Computed values

When Mg4CdSe5 (No. 160) is calculated with r2SCAN+SOC (remark: doubtful: it includes the strain energy of another functional's geometry), the formation enthalpy is -1.32 eV/atom.